Simulation summary

We ran PET-OMAD-S (machine-learned potential) on W2SeO9 (Cmmm) and found that its bulk modulus is 163 GPa.
When titanium molybdenum carbide (TiMoC) (P31m, No. 157) is calculated with PET-MAD-S 1.6 (machine-learned potential), the bulk modulus is 205 GPa.
When bismuth indium gallium oxide (BiIn2GaO6) (R3, No. 146) is calculated with MACE-MPA-0+D3(BJ) (machine-learned potential), the bulk modulus is 143 GPa.
When TaMnNiAl (F-43m) is calculated with SevenNet-0 (machine-learned potential), the bulk modulus is 192 GPa.